{"compound": "orthorhombic AlAsS3", "space_group": "Cmc21", "method": "DFT-HSE06", "computed band gap [eV]": 2.17}